hybrid DFT (HSE06) run on SrCaB12O8N8 [C2] finished: volume = 10.4 Å³ per atom
optB86b-vdW run on TiSiTe [P-3m1] finished: volume = 20.8 Å³ per atom